Computed values

At the HSE06 level, MnO2Sr2Te2Zn (Cm, no. 8) shows a highest zone-centre vibration of the computed cell of 600.5 cm⁻¹ and a largest spin moment on one atom of 3.997 μB.